Computed values

| Crystal | Space group | Case | Theory | Remark | Result |
|---|---|---|---|---|---|
| Mn₂Te₃(101̄1) surface | P6₃/mcm, #193 | 4.0 Å slab | LDA | - | DOS near EF (about ±0.2 eV) 0.630 states/eV per atom; near-EF spin polarization 14.92 %; maximum local spin moment 3.123 Bohr magnetons |
| N₂TiZr₂ | C2/m, #12 | - | HSE06 | - | DOS near EF (about ±0.2 eV) 0.267 states/eV per atom |
| TaW(110) surface | Fd3̄m, #227 | 9.1 Å slab | LDA | - | DOS near EF (about ±0.2 eV) 0.863 states/eV per atom |
| Pd₃Ta(001) surface | Pmmn, #59 | 4.8 Å slab | optB88-vdW | doubtful | DOS near EF (about ±0.2 eV) 0.668 states/eV per atom |
| Ga₂MoTi₂(101) surface | P4/mbm, #127 | 12.1 Å slab | BEEF-vdW | - | DOS near EF (about ±0.2 eV) 0.741 states/eV per atom |
| Ni6Zn8Ga | R-3 | (0001) surface, 9.7 Å film | SOGGA | - | DOS near EF (about ±0.2 eV) 0.630 states/eV per atom |
| Pt₅Rh₄Zn(110) surface | P4/mmm, #123 | 7.7 Å slab | HSE06 | - | DOS near EF (about ±0.2 eV) 0.846 states/eV per atom |
| MoN₆Sc₅(010) surface | C2/m, #12 | 9.3 Å slab | HSE06 | - | DOS near EF (about ±0.2 eV) 0.391 states/eV per atom |
| Cl₆Cs₂MnTl(110) surface | Fm3̄m, #225 | 14.9 Å slab | GGA-PBEsol | - | DOS near EF (about ±0.2 eV) 0.192 states/eV per atom; near-EF spin polarization 100 %; maximum local spin moment 3.961 Bohr magnetons |
| Rh₃Si | I4/mcm, #140 | - | GGA-PBEsol | - | DOS near EF (about ±0.2 eV) 0.828 states/eV per atom; polycrystalline shear modulus in the Voigt-Reuss-Hill approximation 102.1 GPa; Young's modulus E in the Hill approximation 271.8 GPa; stiffness matrix element C11 407.2 GPa; stiffness matrix element C12 177.6 GPa; stiffness matrix element C13 202.4 GPa |
| AuCu₂Rh(110) surface | P4/mmm, #123 | 5.8 Å slab | TM | - | DOS near EF (about ±0.2 eV) 1.183 states/eV per atom |
| Sc₂Te₄Y | - | (001) thin film, ≈13-Å-thick layer, indices in the ordered crystal's lattice basis | HSE06 | - | DOS near EF (about ±0.2 eV) 0.447 states/eV per atom |
| Ag₄Ba₃La(110) surface | P4/mmm, #123 | 5.6 Å slab | r²SCAN | - | DOS near EF (about ±0.2 eV) 0.840 states/eV per atom |
| GaPdSc(101̄0) surface | P6̄2m, #189 | 18.9 Å slab | WC | - | DOS near EF (about ±0.2 eV) 0.698 states/eV per atom |
| Ag₂Br₆Cr | R3̄, #148 | 2D sheet, 1-layer slab | r2SCAN+rVV10 | - | DOS near EF (about ±0.2 eV) 0.762 states/eV per atom; near-EF spin polarization 57.25 %; maximum local spin moment 3.038 Bohr magnetons |
| Ir₅V₄W | P4/mmm, #123 | - | GGA-PBEsol | - | DOS near EF (about ±0.2 eV) 0.959 states/eV per atom |
| PPdTi | - | (001) thin film, ≈11-Å-thick layer, indices in the ordered crystal's lattice basis | HSE06 | - | DOS near EF (about ±0.2 eV) 0.520 states/eV per atom |
| Ni3Si4 | C2/m | (010) surface, 3.6 Å film | GGA-PBEsol | - | DOS near EF (about ±0.2 eV) 0.417 states/eV per atom |
| MgSc4PdCu2 | R-3m | (11-20) surface, 4.7 Å film | LDA | - | DOS near EF (about ±0.2 eV) 1.141 states/eV per atom |
| BiCaCu(110) surface | F4̄3m, #216 | 11.6 Å slab | SOGGA | - | DOS near EF (about ±0.2 eV) 0.104 states/eV per atom |
| CoCrP(001) surface | Pnma, #62 | 13.1 Å slab | GGA-PBEsol | - | DOS near EF (about ±0.2 eV) 0.924 states/eV per atom; near-EF spin polarization 21.10 %; maximum local spin moment 2.597 Bohr magnetons |
| TiBi4 | P4/mcc | (101) surface, 8.9 Å film | HSE06 | doubtful: the average over energy may be far from the value at the Fermi level itself, and can even change the other way | DOS near EF (about ±0.2 eV) 0.400 states/eV per atom |
| Co₂FePt(100) surface | I4̄m2, #119 | 5.4 Å slab | GGA-PBEsol | - | DOS near EF (about ±0.2 eV) 1.190 states/eV per atom; near-EF spin polarization -68.50 %; maximum local spin moment 3.074 Bohr magnetons |
| TeY₅(110) surface | P4/mmm, #123 | 8.0 Å slab | r²SCAN | - | DOS near EF (about ±0.2 eV) 1.335 states/eV per atom |
| tungsten tetraboride(101̄0) surface | P6₃/mmc, #194 | 7.6 Å slab | r²SCAN | - | DOS near EF (about ±0.2 eV) 0.254 states/eV per atom |
| CoPt₂W(100) surface | I4/mmm, #139 | 5.7 Å slab | HSE03 | doubtful | DOS near EF (about ±0.2 eV) 0.381 states/eV per atom; near-EF spin polarization 0.05 % |
| In₂OTi₆(101̄0) surface | P3̄m1, #164 | 5.1 Å slab | HSE06 | - | DOS near EF (about ±0.2 eV) 0.713 states/eV per atom |
| C₂UW(001) surface | Pnma, #62 | 5.5 Å slab | PBEsol+SOC | - | DOS near EF (about ±0.2 eV) 1.484 states/eV per atom |
| WCo2Al | P4/mmm | (110) surface, 7.6 Å film | GGA-PBEsol | - | DOS near EF (about ±0.2 eV) 0.945 states/eV per atom |
| Cu₃Zn | Pm3̄m, #221 | - | LDA (VWN) | - | DOS near EF (about ±0.2 eV) 0.291 states/eV per atom; mean magnitude of the group velocity on the Fermi surface 10.63 10⁵ m/s |
| Hf2ZrN2 | R3m | (11-20) surface, 9.6 Å film | GGA-PBEsol | - | DOS near EF (about ±0.2 eV) 0.677 states/eV per atom |
| lithium ozonide(100) surface | Imm2, #44 | 8.2 Å slab | MS1 | - | DOS near EF (about ±0.2 eV) 0.409 states/eV per atom |